bixbyite indium oxide, Ag substitutional on In, charge -1, spin 1/2, on the In site with 6 O at a mean 2.19 Å, about C2 symmetry, nucleus: In with 6 O at 2.15 to 2.19 Å, 3.75 Å from the atom with the most spin, mean of 2 alike
functional: HSE06
remark: the isotropic part lacks core polarization
isotropic ¹¹⁵In hyperfine coupling a: -14.2 MHz
axial ¹¹⁵In hyperfine coupling b (A∥ = a + 2b): 1.59 MHz